First-principles data

harmonic transition-state theory on rev-vdW-DF2 gives the reaction Ni(acac)2* + H* → Ni(acac)* + Hacac* on Ni/Si-terminated NiSi(111) precovered with 2.6 H per nm² (1.54 nm² cell, Hacac: acetylacetone (enol), acac: acetylacetonate) (remark: this method missed its lab check on clean surfaces' barriers; the layer rearranges into a higher form than its reference, and a lower one may exist; only an estimate, as no saddle converged; may be too fast, as any rise to the separated fragments isn't counted) a log10 of the forward rate coefficient in s⁻¹ per surface site at 200 °C, for unit coverages of the reactants of 0.2, a log10 of the forward rate coefficient in s⁻¹ per surface site at 300 °C, for unit coverages of the reactants of 2.2 and a log10 of the forward rate coefficient in s⁻¹ per surface site at 400 °C, for unit coverages of the reactants of 3.6.